| formula | space group | theory | remark | energy of mixing from SrMgAg2In2 and SrMgAg2Al2 in the P-3m1 structure [meV/atom] |
|---|---|---|---|---|
| SrMgAg<sub>2</sub>AlIn | C2/m | WC | doubtful: it includes the strain energy of another functional's geometry | -1.749 |